DFT results

Q: What does DFT-HSE06 give for Mo_i in silicon (Si) (charge +1, spin 1/2, about C3v symmetry, nucleus: Si with 4 Si at 2.34 to 2.35 Å, 4.83 Å from the atom with the most spin) (remark: sensitive to the k-mesh; rough, as it's sensitive to the k-mesh; the isotropic part lacks core polarization)?
A: The ²⁹Si isotropic hyperfine coupling constant is -40.7 MHz and the anisotropic HF interaction constant b for ²⁹Si (defined by A∥ = a + 2b) is -8.40 MHz.